First-principles data

Crystal & Space group & Functional & m_h* (harmonic average over directions) [m_e] \\
\hline
In2 N4 Sc1 Y1 & C2 & LDA & 0.621 \\